Calculated properties

Formula  Symmetry  System  Theory  Remark  Result
Si3Ge (P-4m2) with Tl on 6.25% of the Ge sites (7.5×10²⁰ cm⁻³)  -  ordered alloy, periodic array of neutral dopants, at the undoped r2SCAN lattice, no spin-orbit coupling  r2SCAN  not checked against measurements  computed intrinsic band gap of the host material 0.553 eV
clean nickel (111) surface  -  ordered monolayer of the alkyne C8H6 (R-C≡CH → RCC* + ½ H2, R = phenyl), 3.21 molecules per nm², 1 per cell  BEEF-vdW on rev-vdW-DF2 geometries  not checked against measurements  energy change per molecule on reaction of the gas with the uncoated surface (negative if energy is released) -1.45 eV; work function of the bare surface 5.28 eV
otherwise clean Si(001)-2×1  -  band of the bend of CH bonded to three Si (2 modes per cell) at the reacting site before the step Cl* + H* → HCl(g) (at the two atoms of one dimer (Si-Cl and C-H)), 2.4 nm² cell  r²SCAN+rVV10  not checked against measurements  IR intensity per cell with the field normal to the surface 4.3 km/mol
zincblende BP  F-43m  Al in an interstitial position, charge +2, 1 unpaired electron  PBEsol  from a small supercell, whose images affect the defect strongly; sensitive to a small gap between the defect's levels  Al–B stretching force constant for the 4 nearest B neighbors 8.7 eV/Å²; Al–P stretching force constant for the 6 nearest P neighbors 6.5 eV/Å²
reaction Cu(CH3C(O)CHC(CH2)O)(acac)* → Cu(acac)* + CH3C(O)CHC(CH2)O* on Al/Cu-terminated η2-CuAl(001) (axes b < c < a)  -  acac: acetylacetonate  r²SCAN+rVV10//rev-vdW-DF2  this method puts whole depositions too far uphill  ΔE_rxn (species adsorbed separately) -0.62 eV
bare Ti(0001) surface  -  C atom (in C5H14NSi; bonded to 3 H and Si; one of 3 alike) of reacted SiMe3(NMe2) (split into C5H14NSi (on Ti) and H (on Ti)), coverage 0.84 per nm²  r²SCAN ΔSCF on r²SCAN+rVV10 geometries  not checked against measurements; other products may be lower; the hole is probably overscreened in this small cell; a charge-transfer final state, so the main line may lie higher  core-level C 1s binding-energy shift (relative to C bonded to 3 H and Si in gaseous SiMe3(NMe2), after adding the adsorbate-free surface's work function) 0.18 eV; relaxation contribution to the C 1s XPS chemical shift (referenced to C with 3 H and one Si as bonded neighbors in TMSDMA vapor, work function of the surface before adsorption added) -1.36 eV
gas-phase DEA e⁻ + Rh(CO)(NH₃) → [Rh(NH₃)]⁻ (loosely held together) + CO  -  -  CCSD(T)//ωB97X-D3(BJ)  not checked against measurements  thermochemical threshold at 0 K 2.22 eV
reaction BH₃* + I* → BH₂* + HI* on Mo(110) precovered with 6.2 I per nm²  -  1.12 nm² cell  RPBE//rev-vdW-DF2  not checked against measurements  ΔE_rxn (species adsorbed separately) 1.69 eV
bare β-Ga2O3(010)  -  surface Ga atom (bonded to 3 O, and to F of the adsorbate; 0.2 Å below the adsorbate-free surface's top heavy atom; one of 2 alike) beside reacted MoF6 (split into F4Mo (on Ga and O) and 2 × F (on Ga)), coverage 0.73 per nm²  r²SCAN on r²SCAN+rVV10 geometries  the surface is metastable, as it has a lower form; other products may be lower  ground-state Bader charge of Ga 1.92 e; atoms-in-molecules (AIM) charge on Ga with the core vacancy present and its charge counted 2.32 e; range (max − min) of Ga 2p3/2 shifts over like atoms in the initial-state approximation 0.14 eV
hydroxylated monoclinic ZrO2(001), with 7.5 bridging OH per nm²  -  surface O atom (bonded to 2 Zr, and to Ta of the adsorbate; 0.6 Å below the adsorbate-free surface's top heavy atom; one of 2 alike) beside the adsorbed product of the step O-H* + Ta(NtBu)(NEt2)3 → O-Ta(NtBu)(NEt2)2* + HNEt2, coverage 0.93 per nm²  r²SCAN+rVV10  the product may have lower forms  minimum O–Zr bond length 2.05 Å; maximum O–Zr bond length 2.14 Å; substrate–adsorbate bond distance d(O–Ta) 2.15 Å
fluorinated anatase TiO₂(001) with 4.7 terminal F per nm², after adsorption of 3.1 HF per nm²  -  removal of one surface atom as H2O(g), 1.28 nm² cell  HSE06//r²SCAN+rVV10  not checked against measurements; a rebuilt layer, which a real surface needn't reach; an upper bound  minimum removal energy over the sites sampled, any ligands coming from the surface 0.97 eV
4H-SiC(0001), with one OH on each top Si atom  -  ordered monolayer of the aminosilane C15H35NOSi (O-H* + R-SiMe2(NMe2) → O-SiMe2R* + HNMe2, R = 11-hydroxyundecyl), 2.44 molecules per nm², 1 per cell  rev-vdW-DF2  on the hexagonally stacked one of this polytype's two terraces  N_gauche in the tails 0 per cell; ⟨N_bonds⟩ (molecule–surface) 1 per molecule; Si(molecule)–O(surface) bond length 1.68 Å
a-La₂O₃  -  reaction La-O + H2 → La-H + H-O of one molecule with one La-O bond, at one 2.39 Å bond picked for a low transition state and for a low product, with the attacked La bonded to 6 O, and the leaving O to 3 La at angles of 105° and 106° to the bond  rev-vdW-DF2 on r²SCAN+rVV10 geometries  barely checked against measurements; a learned potential made the glass; probably about 0.2 eV too low, to judge by coupled cluster on molecules; the search is unsure in glasses with a metal; the attacked bond doesn't fully break  TS energy (relative to the isolated molecule and bare glass) 0.27 eV; ETS − E(lowest state of the molecule beside the bond) 0.13 eV
two-step thermal ALD of Rh on Rh(211), with a (cyclopentadienyl)dicarbonylrhodium dose followed by a CH₃OH dose  -  doses: 10 Pa for 2 s then 100 Pa for 10 s, with 5 s purges  a mean-field microkinetic model on optB88-vdW//rev-vdW-DF2 (worse than guessing on published processes)  this model missed its lab check; every site acts as a step edge in the model; the precursor already loosens a ligand as it lands; the model has no sink for the precursor's carbon, so any that stays limits growth; self-limited growth, with solid C favoured  net growth per cycle (GPC) of Rh at 400 °C 0.17 atoms/nm²
reaction Co(Me-amd)2* → Co(CH3NC(CH2)NCH3)(Me-amd)* + H* on Si-terminated CoSi2(111) precovered with 5.4 CH3 per nm²  -  1.49 nm² cell, Me-amd: N,N'-dimethylacetamidinate  harmonic transition-state theory on r²SCAN+rVV10//rev-vdW-DF2  the same calculation in rev-vdW-DF2 missed its lab check on clean surfaces' barriers; the surface itself rearranges; may be too fast, as any rise to the separated fragments isn't counted; may be bound too weakly, as this method favours another spin  log10 γ (reaction probability per gas-phase collision with the surface, no blocking by the layer, 300 °C) -1.5
aqueous Ga-As scission with HBr as the etching species (Ga(OH)₂(H₂O)-AsH₂ cluster for GaAs)  -  3 further explicit waters, etchant at 1 mol/L, its parts already together, a path on which the metal first binds the new group  ωB97M-V/SMD//B3LYP-D4  this method missed its lab check; includes the metal's uptake of water; the metal may hold too few waters  free energy of intermediate 2, with the bond unbroken and a new non-aqua ligand on the metal centre, relative to the isolated reactants at 25 °C -13.2 kJ/mol
reaction acac* → CH3C(CH)O* + CH3CO* on Ir(100)  -  acac: acetylacetonate  RPBE//rev-vdW-DF2  -  reaction barrier measured from the adsorbed reactant 0.35 eV
(101) surface of α-cristobalite SiO₂ with 4.9 Q³ silanols/nm²  -  band of the O-H stretch of weakly hydrogen-bonded OH bonded to Hf and Si (one mode per cell) at the reacting site after the step Ge-O-H* + Hf(NMe2)4 → Ge-O-Hf(NMe2)3* + HNMe2 (earlier: GeCl4 binds at O-H and loses Cl as HCl, then H2O replaces the grafted group's Cl with OH, releasing HCl (three times)), 1.6 nm² cell  r²SCAN+rVV10  the product may have lower forms  avg. bond length (stretching bonds) 0.970 Å; longitudinal interatomic force constant (Cartesian IFC) of the bond 46.2 eV/Å²; H-bond length d(H···O) 2.44 Å
sapphire (Al₂O₃)  -  Ga on the Al site complexed with La on the Al site, in its lowest form at each charge  DD-r²SCAN  its two charges lie on unlike sites or axes; not checked against measurements  (2−/0) defect level above the top of the valence band 8.80 eV; pressure coefficient of the (0/-2) charge transition level with respect to the valence band edge 34 meV/GPa; rate of change with pressure of EC − ET for the (0/-2) level 16 meV/GPa
wet chemical oxidation of the Ge-Si bond in SiGe (cluster model GeH₂(SiH₃)-SiH₃) by aqueous H₂O₂  -  2 further explicit waters, etchant at 1 mol/L, multistep oxidation  r²SCAN-D4/SMD//B3LYP-D4  this method missed its lab check  Gibbs free energy of the reactant complex relative to the separated reactants at 25 °C 26.3 kJ/mol; free energy of the intermediate before bond cleavage with respect to the isolated reactants at 25 °C 105.0 kJ/mol; Gibbs energy of the second transition state relative to the separated reactants (Ge-O forms, Ge-Si breaks, O-O breaks and H transfer, 25 °C) 95.7 kJ/mol; G(product complex) − G(separated reactants) at 25 °C -389.4 kJ/mol
the gas-phase ligand exchange Rh(acac)(cod) + AlI3 → Rh(cod)I + Al(acac)I2  -  acac: acetylacetonate, cod: 1,5-cyclooctadiene  transition-state theory with Eckart tunneling on ωB97M-V//ωB97X-D3(BJ)  not checked against measurements; a far lower saddle may exist; overstated, as the saddle lies below the reactants; another path may be far faster  log₁₀ reaction probability per collision (100 °C, high-pressure limit) -0.4; log₁₀ reaction probability per collision (200 °C, high-pressure limit) -1.7; log₁₀ reaction probability per collision (300 °C, high-pressure limit) -2.6; log₁₀ reaction probability per collision (400 °C, high-pressure limit) -3.2
bare monoclinic HfO2(-111)  -  surface Hf atom (bonded to 6 O, and to Cl of the adsorbate; 0.8 Å below the adsorbate-free surface's top heavy atom; one of 4 alike) beside reacted NbCl5 (split into Cl4Nb (on Hf and O) and Cl (on Hf)), coverage 0.76 per nm²  r²SCAN on r²SCAN+rVV10 geometries  other products may be lower  ground-state Bader charge of Hf 2.62 e; atoms-in-molecules (AIM) charge on Hf with the core vacancy present and its charge counted 2.73 e; range (max − min) of Hf 4f7/2 shifts over like atoms in the initial-state approximation 0.16 eV
gaseous MnI2  -  name: manganese diiodide  G0W0@ωB97X-D3(BJ)//ωB97X-D3(BJ)  not checked against measurements  ionisation energy of occupied level 7, counted from the highest, degenerate levels grouped 11.9 eV; ionisation energy of occupied level 8, counted from the highest, degenerate levels grouped 14.1 eV; ionisation energy of occupied level 9, counted from the highest, degenerate levels grouped 14.2 eV; ionisation energy of occupied level 10, counted from the highest, degenerate levels grouped 20.8 eV; ionisation energy of occupied level 11, counted from the highest, degenerate levels grouped 21.0 eV
zincblende GaP  -  N on the P site complexed with H in an interstitial position, charge +1, atom: N with 1 H at 1.03 Å and 3 Ga at 2.06 Å, part of the defect  r2SCAN  -  ground-state Bader charge of N -1.28 e